Computed values

According to HSE06 on r2SCAN+rVV10 geometries, La/Ta co-doped tetragonal ZrO2 (P42/nmc) with 3.12% La and 3.12% Ta on the cation sites (stress-free, one quasi-random Zr30LaTaO64 cell) (remark: not checked against measurements) has a calculated E_gap (counting any defect levels) of 5.52 eV.
At the LDA level, rutile TiO2 with 1 Er for Ti and 1 F for O in 8 formula units (lowest arrangement found, stress-free, space group Cm) (remark: not checked against measurements; 4f levels left out) shows a calculated E_gap of 2.08 eV.
According to HSE06 on r2SCAN+rVV10 geometries, polar orthorhombic (Pca21) Hf0.5Zr0.5O2 with La on 3.12% of the cation sites, Sc on 3.12% of the cation sites and compensating vacancies on 1.56% of the O sites (stress-free, one quasi-random Hf15Zr15LaScO63 cell, uniform polarization reversal with the polar and spacer layers swapping roles) (remark: another path to the same state is lower) has a calculated E_gap (at the transition state) of 5.03 eV.
At the HSE06 on r2SCAN+rVV10 geometries level, Al-doped polar orthorhombic HfO2 (Pca2₁) with Al on 6.25% of cation sites and charge-compensating vacancies on 1.56% of O sites (clamped to the polar phase's (111) plane at 0% biaxial strain, in its own lowest orientation, one quasi-random Hf30Al2O63 cell) (remark: not checked against measurements) shows a calculated E_gap (counting any defect levels) of 5.40 eV.
According to HSE06 on r2SCAN+rVV10 geometries, tetragonal (P42/nmc) HfO2 with Lu on 12.5% of the cation sites and Nb on 12.5% of the cation sites (stress-free, one quasi-random Hf24Lu4Nb4O64 cell) (remark: not checked against measurements) has a calculated E_gap (counting any defect levels) of 4.72 eV.
According to HSE06 on r2SCAN+rVV10 geometries, w-GaN:(Mg,O) with Mg substituting 4.17% of cations and O substituting 4.17% of anions (stress-free, one quasi-random Ga46Mg2N46O2 cell, uniform polarization reversal through the layered hexagonal structure) has a calculated E_gap (at the transition state) of 2.73 eV.
According to PBEsol, h-BN-like Al0.75Sc0.25N with 16.7% Ga substitution on the cation sublattice, layers constrained to be planar (clamped to the wurtzite phase's (0001) plane at +1% biaxial strain, one quasi-random Al28Sc12Ga8N48 cell) (remark: the same calculation in HSE06 missed its lab check) has a calculated E_gap (counting any defect levels) of 1.78 eV.
According to HSE06, polar orthorhombic (Pca21) Hf0.5Zr0.5O2 with uncompensated vacancies on 4.69% of the O sites (stress-free, one quasi-random Hf16Zr16O61 cell) (remark: not checked against measurements) has a calculated E_gap (counting any defect levels) of 2.16 eV.
According to HSE06, (Y, Ta) co-doped monoclinic Hf0.5Zr0.5O2 (P21/c) with 6.25% Y and 6.25% Ta on the cation sites (stress-free, one quasi-random Hf14Zr14Y2Ta2O64 cell) (remark: not checked against measurements) has a calculated E_gap (counting any defect levels) of 5.18 eV.
According to HSE06 on r2SCAN+rVV10 geometries, w-GaN:(Be,O) with Be substituting 2.08% of cations and O substituting 2.08% of anions (stress-free, one quasi-random Ga47BeN47O cell, uniform polarization reversal through the layered hexagonal structure) has a calculated E_gap (at the transition state) of 2.74 eV.
According to DD-PBE0 on r2SCAN+rVV10 geometries, Sn-substituted perovskite SrTiO3 (3 Sn on Ti sites per 8 formula units) (one quasi-random cell, stress-free, space group P1) (remark: not checked against measurements) has a calculated E_gap of 3.90 eV.
At the HSE06 on r2SCAN+rVV10 geometries level, perovskite SrTiO3 with 1 La for Sr and 1 N for O in 4 formula units (lowest arrangement found, stress-free, space group P1) (remark: not checked against measurements) shows a calculated E_gap of 2.48 eV.